Formula  Symmetry  Theory  Voigt–Reuss–Hill shear modulus [GPa]  Young's modulus (Voigt–Reuss–Hill average) [GPa]  Elastic stiffness constant C11 [GPa]  Elastic stiffness constant C12 [GPa]  Elastic stiffness constant C13 [GPa]  Elastic stiffness constant C33 [GPa]
Ni4Cu5  I4/mmm, #139  PET-OMat-S (machine-learned potential)  69.65  184.0  290.1  80.41  144.0  224.4